Computed values

* barium copper sulfur fluoride (BaCuSF) (space group P4/nmm, No. 129), (100) facet, 16.1 Å thick layer: MS0 conduction band minimum below the vacuum level 1.44 eV
* (11-20) Ca2MgO3 surface (space group P-3m1, No. 164), 6.5 Å thick layer: rev-vdW-DF2 conduction band minimum below the vacuum level 2.05 eV
* (100) Cs2N3Br surface (space group P4/mbm, No. 127), 6.3 Å thick layer: HSEsol conduction band minimum below the vacuum level 0.98 eV
* (001) ScBiO4 surface (space group P2/c, No. 13), 10.6 Å thick layer: r2SCAN conduction band minimum below the vacuum level 6.21 eV
* titanium dibromide (TiBr2) (space group C2/m, No. 12), sheet, 3 layers thick: r2SCAN+rVV10+SOC conduction band minimum below the vacuum level 4.24 eV
* ZrPd2O6 (space group P-31m), (11-20) surface, 7.6 Å film: AM05 conduction band minimum below the vacuum level 6.21 eV
* SrCrO4 (space group I41/a), (001) surface, 6.1 Å film: r2SCAN+rVV10 conduction band minimum below the vacuum level 4.36 eV
* (001) Ba5Bi2O2 surface (space group C2/m, No. 12), 15.5 Å thick layer: PBEsol conduction band minimum below the vacuum level 1.93 eV
* (100) AgPb2ClBr4 surface (space group C2/m, No. 12), 17.8 Å thick layer: PBEsol+D3(BJ) conduction band minimum below the vacuum level 4.43 eV
* beryllium hydride (BeH2) (space group I-42d, No. 122), (110) facet, 5.6 Å thick layer: r2SCAN+rVV10 conduction band minimum below the vacuum level 3.23 eV
* (11-20) HgP2 surface (space group P63/mmc, No. 194), 4.9 Å thick layer: r2SCAN conduction band minimum below the vacuum level 3.72 eV
* CaZrO3, (010) film, about 10 Å thick (on the ordered crystal's own axes), with Zn for the outermost Ca: HSE06 conduction band minimum below the vacuum level 3.17 eV